Simulation summary

We ran DFT-HSE06 on an atomically thin sheet of CoI2 (constrained to the CdI2 lattice) and found that its CBM depth below vacuum is 3.96 eV.
When BiGaCl6 (space group R-3) is calculated with DFT-PBEsol, the stiffness matrix element C33 is 56.47 GPa, the stiffness matrix element C44 is 26.09 GPa, the Voigt-Reuss-Hill Poisson ratio ν_VRH is 0.237, the longitudinal sound velocity vl (polycrystalline) is 3.488 km/s, the transverse sound velocity vt of the polycrystalline aggregate is 2.048 km/s and the elastic-constant Debye temperature TD is 232.7 K.
When MnCoPtAl (space group F-43m) (+0.5% biaxial strain in the (110) plane) is calculated with DFT-PBEsol, the total magnetic moment per atom is 1.25 μ_B/atom.
When cubic NaLaTa2O6 (space group Fm-3m) is calculated with DFT-r2SCAN, the heat of formation is -3.02 eV/atom.
When hexagonal VZnGa (space group P6_3/mmc) is calculated with r2SCAN+D3(BJ), the total magnetic moment per atom is 0.51 μ_B/atom.
We ran DFT-PBEsol on tetragonal NdBiSbO4Cl (space group I4/mmm) and found that its theoretical Eg is 0.00 eV.
When SrCuSe2 (space group Cmcm) (-1.2% biaxial strain in the (001) plane) is calculated with DFT-PBEsol, the electronic DOS in a window of about ±0.2 eV centered on the Fermi energy is 0.137 states/eV per atom, the elastic strain energy is 2.367 meV atom⁻¹ and the average of the two in-plane principal stresses (tension taken as positive) is -1.210 GPa.
When orthorhombic InS (space group Pnnm) ([001] axis strained uniaxially by +1%) is calculated with DFT-HSE06, the largest In–ligand distance in the first coordination shell is 2.804 Å and the ⟨ε⊥⟩ is -0.273 %.
We ran PET-MAD-S 1.6 (machine-learned potential) on CuAgB2S4 (space group I-4) and found that its cell volume per atom is 15.2 Å³/atom.
We ran DFT-PBEsol on Cd2Hg4S3Se3 (space group P3m1) (+2.4% biaxial strain in the (0001) plane) and found that its cell volume per atom is 27.6 Å³/atom.
We ran DFT-HSE06 on monoclinic MgSn5Se6 (space group C2/m) (under +5.4% shear between [100] and [010]) and found that its mean distance to the closest neighbouring atom is 2.808 Å, its shortest Se–neighbor distance in the first coordination shell is 2.712 Å and its largest Se–ligand distance in the first coordination shell is 3.344 Å.
When Fe4PtNi (space group P6/mmm) (+2% biaxial strain in the (0001) plane) is calculated with DFT-PBEsol, the unit-cell edge length a is 4.090 Å, the lattice constant c is 4.892 Å, the crystal density is 11.18 g/cm³, the mean distance to the closest neighbouring atom is 2.390 Å, the shortest Pt–neighbor distance in the first coordination shell is 2.446 Å and the largest Pt–ligand distance in the first coordination shell is 2.672 Å.
When orthorhombic Au3NbS2Se2 (space group Cmm2) is calculated with LDA+SOC, the theoretical Eg (direct) is 0.618 eV.
When orthorhombic Ta2Ir5Fe (space group Amm2) is calculated with PET-OMat-S (machine-learned potential), the incompressibility is 301 GPa.
We ran DFT (LDA) on Pb2SnSiAs4 (space group I-42m) and found that its electronic DOS in a window of about ±0.2 eV centered on the Fermi energy is 0.459 states/eV per atom.
When La2Cu2PbSn (space group P-6m2) is calculated with DFT-r2SCAN, the cell volume per atom is 25.5 Å³/atom.
When orthorhombic Mg3CdO4 (space group Cmmm) is calculated with DFT-r2SCAN, the cell volume per atom is 10.3 Å³/atom.
When monoclinic AsS2 (space group C2/m) ([010] axis strained uniaxially by +1%) is calculated with HSE06+D3, the theoretical Eg (direct) is 2.219 eV, the directional harmonic mean hole mass ⟨1/mh*⟩⁻¹ is 0.395 m₀, the elastic strain energy is 0.570 meV atom⁻¹ and the uniaxial stress σ (positive in tension) is 0.803 GPa.
We ran SevenNet-0 (machine-learned potential) on FePd3Ni2 (space group Cmmm) and found that its softest optical mode frequency at q = 0 (negative if unstable) is 92.68 cm-1.
We ran GW (G0W0 from PBEsol) on monoclinic Mg2PbZnTe4 (space group Pm) and found that its threshold energy for strong absorption (10 per micrometer) is 2.546 eV, its reflectance at 589 nm is 27.01 %, its index of refraction at 589 nm is 3.164, its extinction coefficient k at 589 nm is 0.005, its index of refraction at 193 nm is 1.739 and its extinction coefficient k at 193 nm is 2.153.
We ran rev-vdW-DF2 on 3R-NbS2 and found that its mean carrier speed at the Fermi energy is 2.264 10⁵ m/s.
When MgAg2Cd (space group P4/mmm) is calculated with HISS, the theoretical Eg is 0.00 eV.
When tetragonal La3YIn4 (space group P4/mmm) is calculated with DFT-PBEsol, the unit-cell edge length a is 3.815 Å, the lattice constant c is 15.63 Å, the crystal density is 7.041 g/cm³ and the mean distance to the closest neighbouring atom is 3.308 Å.
When tetragonal Sr3Ga2Cu2O5Se2 (space group I4/mmm) is calculated with DFT-PBEsol, the theoretical Eg is 0.00 eV.